Calculated properties

- HfCuSn [F-43m]: PET-OMat-S (machine-learned potential) polycrystalline longitudinal elastic wave velocity vl 4.128 km s⁻¹, aggregate shear-wave velocity VS 2.263 km s⁻¹, elastic-constant Debye temperature TD 277.6 K
- Ag3Tl3Te5Se [Cm]: GGA-PBEsol polycrystalline longitudinal elastic wave velocity vl 2.978 km s⁻¹, aggregate shear-wave velocity VS 1.444 km s⁻¹, elastic-constant Debye temperature TD 162.2 K